formula & system & theory & remark & alloy formation energy referenced to the corresponding PbSe and PbS sheets [meV atom⁻¹] \\
\hline
ordered PbSe$_{0.625}$S$_{0.375}$ & 2D sheet & DFT-LDA & doubtful: the cell and its end members may not have kept one structure & 0.114 \\